amorphous SiO2 surface model (OH coverage = 4.1 nm⁻²), band of the symmetric Si-C stretch of CH3 bonded to Si (mixed with the motion of the slab's own bonds; one mode per cell) at the reacting site after the step O-H* + SiMe3(OEt) → O-SiMe2(OEt)* + CH4, 1.5 nm² cell by rev-vdW-DF2 (remark: one small patch, and a learned potential made the glass; the product may have lower forms) → mean bond length ⟨r⟩ of the stretching bonds 1.857 Å
bare Ru(0001), band of the Ru-C stretch of CH3 bonded to Al and Ru (mixed with the Al-C stretch of CH3 bonded to Al and Ru; one mode per cell) at the reacting site after the step AlMe3 → AlMe2* + Me*, 1.0 nm² cell by rev-vdW-DF2 (remark: the product may have lower forms) → mean bond length ⟨r⟩ of the stretching bonds 2.285 Å
bare Mo(110) surface, band of the C-C stretch of CH3 bonded to C (one mode per cell) at the reacting site before the step Et* → CH2=CH2* + H* (earlier: Et is adsorbed alone), 1.1 nm² cell by PBEsol → mean bond length ⟨r⟩ of the stretching bonds 1.510 Å
Si0.5Ge0.5(100), with OH on each dimer's Si and H on its Ge, on alternate sides of the row, band of the symmetric Mo-O stretch of O bonded to Mo (one mode per cell) at the reacting site after the step O-H* + MoO2Cl2 → O-MoO2Cl* + HCl, 1.2 nm² cell by PBEsol (remark: one random arrangement of the alloy; the product may have lower forms) → mean bond length ⟨r⟩ of the stretching bonds 1.703 Å
bare Si(100), with buckled dimers (p(2×2)), band of the C-H stretch of CH3 bonded to N (mixed with the antisymmetric C-H stretch of CH3 bonded to N; the higher in wavenumber of 2 such; one mode per cell) at the reacting site after the step HfCp(NMe2)3 → Hf(C5H5)(NMe2)2* + NMe2*, 1.2 nm² cell by r²SCAN+rVV10 (remark: the product may have lower forms) → mean bond length ⟨r⟩ of the stretching bonds 1.099 Å, Cartesian spring constant between the bonded atoms along the internuclear axis 28.0 eV/Å², participation of the named motion in the band 58 %
amorphous Al2O3 surface model (OH coverage = 7.2 nm⁻²), band of the Hf-Cl stretch of Cl bonded to Hf (one mode per cell) at the reacting site after the step O-H* + HfCl4 → O-HfCl3* + HCl, 1.1 nm² cell by r²SCAN+rVV10 (remark: one small patch, and a learned potential made the glass; other bonds also changed, which the equation doesn't show; the product may have lower forms) → mean bond length ⟨r⟩ of the stretching bonds 2.361 Å, Cartesian spring constant between the bonded atoms along the internuclear axis 12.1 eV/Å²
amorphous InGaZnO4 surface model (OH coverage = 6.9 nm⁻²), band of the Si-H stretch of SiH3 bonded to O (the highest in wavenumber of 3 such; one mode per cell) at the reacting site before the step O-H* + O-SiH3* → (O)2SiH2* + H2 (earlier: SiH3(NiPr2) binds at O-H and loses NiPr2 as HNiPr2), 1.2 nm² cell by r²SCAN+rVV10 (remark: one small patch, and a learned potential made the glass) → mean bond length ⟨r⟩ of the stretching bonds 1.480 Å, Cartesian spring constant between the bonded atoms along the internuclear axis 16.8 eV/Å²
HfO2(-111) (monoclinic, hydroxylated, terminal OH 2.3/nm², bridging OH 2.3/nm²), band of the antisymmetric C-H stretch of CH3 bonded to Al and Hf (one mode per cell) at the reacting site after the step O-H* + AlMe3 → O-AlMe2* + CH4, 1.3 nm² cell by r²SCAN+rVV10 (remark: the product may have lower forms) → mean bond length ⟨r⟩ of the stretching bonds 1.094 Å, Cartesian spring constant between the bonded atoms along the internuclear axis 30.4 eV/Å²
hydroxylated monoclinic ZrO2(-111), with 4.5 bridging OH per nm², band of the Hf-O stretch of O bonded to Hf and three Zr (mixed with the Zr-O stretch of O bonded to Hf and three Zr; Zr-O stretch of O bonded to Hf and Zr; one mode per cell) at the reacting site before the step O-HfCl3* + H2O → O-HfCl2(OH)* + HCl (earlier: HfCl4 binds at O-H and loses Cl as HCl), 1.3 nm² cell by PBEsol → mean bond length ⟨r⟩ of the stretching bonds 2.092 Å
(0001) surface of β-Si3N4 bearing 6.0 NH2 and 6.0 NH per square nanometer, band of the Si-N stretch of NH2 bonded to Si (3 modes per cell) at the reacting site before the step N-H* + HfCp(NMe2)3 → N-Hf(C5H5)(NMe2)2* + HNMe2, 1.5 nm² cell by rev-vdW-DF2 → mean bond length ⟨r⟩ of the stretching bonds 1.741 Å
MgO(111) bearing 13.1 bridging OH per nm², band of the O-H stretch of hydrogen-bonded OH bonded to three Mg (3 modes per cell) at the reacting site after the step O-H* + HfCl4 → O-HfCl3* + HCl, 0.9 nm² cell by rev-vdW-DF2 (remark: the product may have lower forms) → mean bond length ⟨r⟩ of the stretching bonds 0.975 Å
bare W(110), band of the W-O stretch of O bonded to Mo and three W (mixed with the antisymmetric W-O stretch of O bonded to Mo and three W; antisymmetric Mo-O stretch of O bonded to Mo and three W; the 3rd highest in wavenumber of 3 such; one mode per cell) at the reacting site after the step MoO2Cl* → MoO2* + Cl* (earlier: MoO2Cl2 dissociates at its bond to Cl), 1.1 nm² cell by PBEsol (remark: other bonds also changed, which the equation doesn't show; the product may have lower forms) → mean bond length ⟨r⟩ of the stretching bonds 2.161 Å
bare hexagonal La2O3(0001), band of the C-H stretch of CH3 bonded to N (the highest in wavenumber of 3 such; one mode per cell) at the reacting site after the step SiMe3(NMe2) → SiMe3* + NMe2*, 1.2 nm² cell by PBEsol (remark: the product may have lower forms) → mean bond length ⟨r⟩ of the stretching bonds 1.111 Å
Ge(100)-p(2×2) (clean, buckled dimers), band of the antisymmetric C-H stretch of CH3 bonded to C (7 modes per cell) at the reacting site after the step Hf(NEtMe)4 → Hf(NEtMe)3* + NEtMe*, 1.3 nm² cell by PBEsol (remark: another conformer than in r2SCAN+rVV10; the product may have lower forms) → mean bond length ⟨r⟩ of the stretching bonds 1.104 Å